DFT results

According to DFT-r2SCAN, a C11b Hf₂Cu(100) slab (4.7 Å film) has a DOS within ~0.2 eV of E_F of 1.339 states/eV per atom.
According to vdW-DF-C09, Ti₂SiGe [Cmmm] has a DOS within ~0.2 eV of E_F of 0.571 states/eV per atom.